According to PBEsol, antiperovskite Sr3PbO ((110) plane strained biaxially by +2%) has a strain energy of 6.852 meV/atom and an average in-plane normal stress (+ tensile, − compressive) of 2.007 GPa.
At the r²SCAN level, sanmartinite (ZnWO4) (+1.2% strain applied along the [001] axis) shows a strain energy of 1.038 meV/atom and a uniaxial stress σ (positive in tension) of 2.534 GPa.
According to r²SCAN, BaTa2O6 (P-31m) (+0.8% biaxial strain in the (0001) plane) has a strain energy of 1.678 meV/atom and an average in-plane normal stress (+ tensile, − compressive) of 2.324 GPa.
According to PET-MAD-S 1.6 (machine-learned potential), 8H-SiC (+3% strain applied along the [0001] axis) has a strain energy of 13.67 meV/atom and a uniaxial stress σ (positive in tension) of 14.03 GPa.
According to SCAN+rVV10, BAlAs2 (Pmm2) ((001) plane strained biaxially by -3%) has a strain energy of 20.13 meV/atom and an average in-plane normal stress (+ tensile, − compressive) of -6.279 GPa.
At the sX-LDA level, HfZrPtSe6 (P3m1) ((0001) plane strained biaxially by -1%) shows a strain energy of 2.549 meV/atom and an average in-plane normal stress (+ tensile, − compressive) of -1.757 GPa.
At the MACE-MPA-0 (machine-learned potential) level, CsCdTlCl6 (P312) ((0001) plane strained biaxially by +1.5%) shows a strain energy of 1.581 meV/atom and an average in-plane normal stress (+ tensile, − compressive) of 0.461 GPa.
At the PET-OMAD-S+D3(BJ) (machine-learned potential) level, wurtzite MgTe ((0001) plane strained biaxially by +0.75%) shows a strain energy of 0.668 meV/atom and an average in-plane normal stress (+ tensile, − compressive) of 0.442 GPa.
At the r²SCAN level, wurtzite BN (shear strain of +3.38% between the [1-100] and [11-20] directions) shows a strain energy of 8.846 meV/atom and a shear stress of 14.22 GPa.
At the GFN1-xTB (tight binding) level, face-centered cubic Pt ((111) plane strained biaxially by +0.75%) shows a strain energy of -1.263 meV/atom and an average in-plane normal stress (+ tensile, − compressive) of -0.841 GPa.
At the AM05 level, ZnSnSb2 (I-42d) ((001) plane strained biaxially by +2.4%) shows a strain energy of 6.958 meV/atom and an average in-plane normal stress (+ tensile, − compressive) of 1.506 GPa.
At the vdW-DF3-opt2 level, Mg2STe (P3m1) (-2% strain applied along the [0001] axis) shows a strain energy of 1.736 meV/atom and a uniaxial stress σ (positive in tension) of -0.968 GPa.
According to rVV10, TiPt2S3Se3 (Cm) ((001) plane strained biaxially by -0.75%) has a strain energy of 1.087 meV/atom and an average in-plane normal stress (+ tensile, − compressive) of -1.105 GPa.
At the r2SCAN+D3(BJ)-ATM level, Li2O (Fm-3m) (+2.4% biaxial strain in the (110) plane, other dimensions held) shows a strain energy of 6.177 meV/atom and an average in-plane normal stress (+ tensile, − compressive) of 4.986 GPa.
According to WC, GeSi3 (P3m1) ((0001) plane strained biaxially by +1.2%) has a strain energy of 3.873 meV/atom and an average in-plane normal stress (+ tensile, − compressive) of 2.472 GPa.
At the PET-MAD-S 1.6 (machine-learned potential) level, InAlP2 (P-4m2) ((100) plane strained biaxially by +1.5%) shows a strain energy of 4.566 meV/atom and an average in-plane normal stress (+ tensile, − compressive) of 2.114 GPa.